Calculated properties

Calculations on the Ta-Sr pair (Ta_Hf–Sr_Hf) in hafnium zirconate (Pc) (polar orthorhombic phase, Hf and Zr in alternate (001) planes, charge -2, spin 1/2, about C1 symmetry, nucleus: Sr with 8 O at 2.26 to 3.08 Å, part of the defect, 3.52 Å from the atom with the most spin) with HSE06 (remark: the isotropic part lacks core polarization) yield a principal ⁸⁷Sr hyperfine value (smallest in size) of 0.07 MHz, a principal ⁸⁷Sr hyperfine value (middle in size) of 0.24 MHz and a principal ⁸⁷Sr hyperfine value (largest in size) of 0.25 MHz. With HSE06, we obtain for the Sr-S pair (Sr_Hf–S_O) in monoclinic hafnium dioxide (P2_1/c) (charge -1, spin 1/2, on the O site with 3 Hf at a mean 2.08 Å, about C1 symmetry, nucleus: Sr with 6 O at 2.27 to 2.47 Å and 1 S at 2.92 Å, part of the defect, 2.92 Å from the atom with the most spin) (remark: this charge is never the stable one; the isotropic part lacks core polarization) a principal ⁸⁷Sr hyperfine value (smallest in size) of -2.86 MHz, a principal ⁸⁷Sr hyperfine value (middle in size) of -2.93 MHz and a principal ⁸⁷Sr hyperfine value (largest in size) of -9.41 MHz.